freestanding (100)-oriented Hf$_{0.5}$Zr$_{0.5}$O$_{2}$ thin film 4 cation layers thick, cut from the ferroelectric orthorhombic Pca2_1 phase, bare slab with optimized in-plane lattice, c as the polar axis, Hf planes alternating with Zr planes, areas and positive/negative faces defined as cut | LDA on r²SCAN+rVV10 geometries (remark: not checked against measurements) | ΔE$_{bulk}$ of the parent phase relative to the m-phase (P21/c): 43.3 meV per cation
freestanding (001)-oriented tetragonal HfO$_{2}$ (P42/nmc) thin film with a thickness of 3 cation layers, pristine surface, fixed symmetry, indexed using lattice parameters 3.6, 3.6 and 5.2 Å | r²SCAN+rVV10 (remark: not checked against measurements) | ΔE$_{bulk}$ of the parent phase relative to the m-phase (P21/c): 127.8 meV per cation
freestanding (010)-oriented ZrO$_{2}$ thin film 4 cation layers thick, cut from the ferroelectric orthorhombic Pca2_1 phase, polar c axis, coverage of 2 H$_{2}$O per 27 Å² on each face | r²SCAN on r²SCAN+rVV10 geometries (remark: not checked against measurements) | ΔE$_{bulk}$ of the parent phase relative to the m-phase (P21/c): 50.0 meV per cation